Computed values

At the PBEsol level, the (001) surface of B20 RhGe [P213] (9.7 Å film) shows a surface energy of 1.4 J/m2. At the PBEsol level, a neutral v_O center (5-fold site) in Ba3Mn2O8 [R-3m] (26-atom supercell) (remark: doubtful) shows a calculated widest gap near the Fermi level of 0.481 eV. At the PBE level, a Ga_Zn center (site 2 of 3) in MgZn3O4 [P3m1] (biaxial ε∥ = -2% on (0001), doping level 1/12) (remark: doubtful: it includes the strain energy of another functional's geometry) shows a substitution energy of 0.2 eV. As measured, HfTiO4 (orthorhombic, Pbcn) has an optical gap of 3.42 eV (nanostructure, nanocrystalline sputtered film, allowed indirect transition, optical transmission). At the PW91 level, HfTiO4 [P21] shows a calculated band gap of 2.5 eV. At the PBEsol level, the (100) surface of PtNi3Al4 [Cmmm] (8.7 Å film) shows a surface energy of 2.4 J/m2. According to r2SCAN, Au2InSnBi2 [R3m] has a calculated band gap of 0.0 eV. According to SevenNet-l3i5 (machine-learned potential), a Br_S center (6-fold site) in a sheet of GeBi2S2Te2 (1/8 substitution) has a substitution energy of 0.0 eV. According to PBE+D3, a (10-10)-oriented delafossite CuInO2 surface (3.8 Å thin film) has a work function of 5.3 eV. At the PBEsol level, AuCd [P-6m2] shows a density of states within about 0.2 eV of the Fermi level of 0.325 states/eV per atom and a mean Fermi velocity of 11.29 10⁵ m/s. At the PBE level, FePt4Co2Ni [P-4m2] shows a volume of 14 Å³/atom. At the PET-OMAD-S+D3(BJ) (machine-learned potential) level, Al3GaAs4 [P-43m] shows a highest zone-centre vibration of the computed cell of 374.9 cm⁻¹. Experiment gives Pd (fcc, Fm-3m) a mean surface energy of 2.1 J/m². At the PET-OMAD-S (machine-learned potential) level, a (0001)-oriented hcp Pd surface [P63/mmc] (11.4 Å thin film) shows a surface energy of 1.5 J/m2. At the PET-OMat-S (machine-learned potential) level, a Zr_Y center in YSc2AlN4 [P2/m] (1/4 substitution) shows a substitution energy of -1.0 eV. According to r2SCAN, a (1 1 0)-oriented RuFe2Ni surface [P4/mmm] (4.2 Å thin film) has a net magnetic moment of 2.1 μB/atom. In experiments on Ta2O5 (phase not stated), the band gap is 4.0 eV (n-type). At the HSEsol level, Ta2O5 [Pmmn] shows a calculated widest gap near the Fermi level of 3.499 eV and a calculated gap between filled and empty levels of 3.499 eV. At the PBE+D3 level, a Si_Ga center (site 1 of 4) in Ga4TeSe3 [P3m1] (25% Si doping) shows a calculated gap between filled and empty levels of 0.000 eV.